First-principles data

[DFT (PBEsol)] trigonal Ga2Al4N3As3 (P3m1): density of states within about 0.4 eV of the Fermi level = 0.116 states/eV per atom, shear modulus (Hill average) = 38.45 GPa, Young's modulus (Hill average) = 102.0 GPa, elastic constant C11 = 137.9 GPa, elastic constant C12 = 76.67 GPa, elastic constant C13 = 63.77 GPa
[HSEsol] tetragonal AgGa2PSe2 (I-4m2), ε_biax = +1% in the (001) plane: calculated band gap = 1.13 eV
[PBEsol+SOC] Ta3MoCo2Cu2 (P4mm): calculated band gap = 0.00 eV
[DFT (r2SCAN)] orthorhombic K2TlAs (Amm2): density = 4.114 g/cm³, mean distance to the nearest neighbour = 3.134 Å, lattice constant a = 4.359 Å, lattice constant b = 5.197 Å, lattice constant c = 12.74 Å, mean distance from the K site to its 15 nearest neighbours = 3.993 Å
[DFT (r2SCAN)] cubic HfFe4Al (F-43m), spin-parallel state (remark: doubtful): volume = 13.5 Å³/atom
[DFT (r2SCAN)] orthorhombic InAl2N3 (Amm2): mean electron effective mass = 0.23 m_e
[DFT (PBEsol)] Lu2Al3P3S3 (Pmm2): hole mass (harmonic mean over directions) = 1.266 m_e
[DFT (r2SCAN)] orthorhombic CrCo2 (Pnma): bulk modulus = 292 GPa